Within r2SCAN, a (102) slab of CrMnSi2 (chromium manganese silicide) (#4) is found to have a surface energy of 2.00 J/m².
LaBi3Ni4O12 (P1) was studied in r2SCAN, where its formation energy equals -1.48 eV per atom.
Within r²SCAN+rVV10, indium metaphosphate (#9) is found to have a net magnetic moment of 0.00 μB per atom.
Cu3BS4 (#121) was studied in the RPA on formation and cohesion (on r²SCAN's orbitals), where its cohesive energy by the RPA equals 3.65 eV per atom and its formation energy by the RPA equals -0.362 eV per atom.
chalcopyrite MgSnAs2 was studied in HSE06, where its calculated band gap equals 1.24 eV.
Bi(SO4)F (C2/m) was studied in AFQMC on the volume (with the RPA's size correction and r²SCAN's curve), where its bulk modulus by AFQMC equals 73.1 GPa and its volume by AFQMC equals 14.48 Å³ per atom.
intermetallic FeCo4Ga (#156) was studied in r2SCAN, where its density equals 8.73 g/cm³, its energy above competing phases equals 33 meV/atom, its cohesive energy equals 4.54 eV/atom and its states at Fermi level equals 0.69 per eV per atom.
A (301) slab of GeMoO4 (#109) was studied in r2SCAN, where its surface energy equals 1.09 J/m².
A (100) slab of Ti2Ni-type Hf2Co (no spin) was studied in r2SCAN, where its surface energy equals 2.07 J/m².
intermetallic FeCo3 (#225) was studied in r2SCAN, where its formation energy equals -0.08 eV per atom.
CuMn2Ti3(PO4)6 (#1) was studied in HSE06, where its Young's modulus in HSE06 equals 76 GPa, its shear modulus equals 26.9 GPa and its bulk modulus in HSE06 equals 130 GPa.
Ca3FeO6 (calcium iron oxide) (#148) was studied in r2SCAN, where its largest atomic moment equals 2.35 μB, its magnetisation equals 0.35 T, its size of the spin polarisation at Fermi level equals 100 % and its lead of parallel spins over the best other order equals 26 meV per magnetic atom.
Within AFQMC on cohesion (with the RPA's size correction), chalcopyrite cadmium silicon diphosphide is found to have a cohesive energy by AFQMC of 3.50 eV per atom and a share of the cohesive energy that comes from correlation of 48.8 %.
ZrP2O6F2 (#164) was studied in G0W0@r²SCAN (with r²SCAN's spin-orbit coupling added), where its calculated least direct gap by G0W0 with spin-orbit coupling equals 7.75 eV and its calculated excess of the least direct gap over the band gap by G0W0 with spin-orbit coupling equals 0.00 eV.
Within PBEsol+DMFT at 600 K with a fixed double counting, Ti3TlC (titanium thallium carbide) (#221) (double counting: fixed, bands: pbesol, kelvin: 600) is found to have a magnetic ions' share of the states at the poorer edge of the gap by DMFT, taken as 0 if there is no gap or a wide band sets it of 0.00 %.
Within r²SCAN+DMFT at 600 K with a fixed double counting, paramagnetic, Ti3O4 (titanium oxide) (#139) is found to have a paramagnet's gap by DMFT of 0.0 eV, a mass enhancement by DMFT of 1.33, an electronic heat capacity coefficient γ by DMFT, per formula unit of 6.4 mJ/(mol K²), an instantaneous local moment by DMFT of 1.406 μB and a lasting local moment by DMFT of 0.11 μB.